According to G₀W₀@r2SCAN + r2SCAN relaxation energies, a palladium-for-zirconium substitution in ordered Hf$_{0.5}$Zr$_{0.5}$O$_2$ (space group Cmmm, No. 65) (remark: less sure for a partly filled d or f shell; a charge may not be stable; the host's gap may be too narrow; not converged with the cell's size; not checked against measurements) has a trap level E$_t$ − E$_v$ (0/-) of 2.48 eV and a trap level E$_t$ − E$_v$ (3-/4-) of 4.42 eV. At the HSE06 level, vanadium (V, which isn't a vacancy) on Al's site in luzonite Ga3AlAs4 (space group P-43m) (an ordered alloy) (remark: less sure for a partly filled d or f shell; this method missed its lab check) shows a trap level E$_t$ − E$_v$ (0/-) of 1.36 eV and a trap depth E$_c$ − E$_t$ (0/-) of 0.31 eV. According to G₀W₀@r2SCAN + r2SCAN relaxation energies, a niobium-for-yttrium substitution in YAl$_3$N$_4$ (space group Cm, No. 8) (an ordered alloy) (remark: less sure for a partly filled d or f shell; the host's gap may be too narrow; not converged with the cell's size; not checked against measurements) has a trap level E$_t$ − E$_v$ (2+/+) of 2.70 eV. At the HSE06 level, Mg on Al's site next to Ti on Al's site in wurtzite AlN (space group P63mc) (in its lowest form at each charge) (remark: its two charges lie on unlike sites or axes; not checked against measurements) shows a trap level E$_t$ − E$_v$ (0/-) of 4.09 eV, a rate of change with pressure of E$_T$ − E$_V$ for the (0/-1) level of 15 meV/GPa and a pressure coefficient of E$_C$ − ε(0/-1) of 28 meV/GPa. According to r2SCAN with HSE06 band edges, a silver-for-aluminum substitution in ordered Ga$_{0.75}$Al$_{0.25}$P (space group P-43m, No. 215) (an ordered alloy) (remark: not converged with the cell's size; may be too deep; less sure for a partly filled d or f shell; a charge may not be stable) has a trap level E$_t$ − E$_v$ (+/0) of 0.09 eV and a trap depth E$_c$ − E$_t$ (+/0) of 2.19 eV. At the r2SCAN level, a copper-for-yttrium substitution in cubic Y$_2$O$_3$ (space group Ia-3, No. 206) (on the Y site with 6 O neighbours at a mean 2.28 Å, net spin 2 μB at charge 0 and 1 μB at charge -1, in a metastable form at charge -1) (remark: this method missed its lab check) shows a trap level E$_t$ − E$_v$ (0/-) of 1.47 eV and a trap depth E$_c$ − E$_t$ (0/-) of 3.20 eV. According to HISS, a titanium-for-zirconium substitution in monoclinic ZrO$_2$ (space group P2$_1$/c, No. 14) (net spin 0 μB at charge 0 and 1 μB at charge -1) (remark: this method missed its lab check) has a trap level E$_t$ − E$_v$ (0/-) of 3.89 eV and a trap depth E$_c$ − E$_t$ (0/-) of 2.25 eV. According to G₀W₀@r2SCAN + r2SCAN+rVV10 relaxation energies, an antimony-for-magnesium substitution in ordered Mg$_{0.5}$Zn$_{0.5}$Se (space group P-4m2, No. 115) (an ordered alloy) (remark: the host's gap may be too narrow; not converged with the cell's size; not checked against measurements) has a trap level E$_t$ − E$_v$ (2+/+) of 0.88 eV, a trap level E$_t$ − E$_v$ (+/0) of 2.42 eV and a trap level E$_t$ − E$_v$ (0/-) of 3.08 eV.